Simulation summary

TaW, slab model of the (010) surface, about 9 Å thick ({110} on the underlying cubic axes), with Nb for the outermost Ta
functional: PW91
work function: 4.66 eV

PdAu (R-3m), (10-10) surface, 4.1 Å film
functional: PBE
work function: 5.34 eV